Simulation summary

Ta₃Mg (P4/mmm) / HISS (remark: without LO-TO splitting) / highest zone-center phonon frequency 287 cm⁻¹
Sn2C9Si (P3m1) / DFT (r2SCAN) / volume 10 Å³ per atom
TeSe₂ (C2/m), uniaxial [001] strain of +2%, laterally clamped / r²SCAN+D4 / theoretical smallest direct gap 0.883 eV
Ti2PdB2 (Cmmm) / AM05 (remark: doubtful: it includes the strain energy of another functional's geometry) / formation energy -0.9 eV per atom
Ba₂ScAgO₄ (P4/mmm) / DFT-PBEsol / volume 18 Å³ per atom
Sc₆SiGeC₂ (Fm3̄m) / DFT (r2SCAN) / density of states within about 0.4 eV of the Fermi level 0.427 states/eV per atom / highest zone-centre vibration of the computed cell 583.5 cm⁻¹ / energy of mixing from Sc3SiC and Sc3GeC in the Pm-3m structure -0.015 meV/atom
Ga3AlSb4 (Amm2) / DD-RSH-CAM / theoretical band gap 0.8 eV
CsNiH (Cmcm) / PET-MAD-S 1.6 (machine-learned potential) / volume 23 Å³ per atom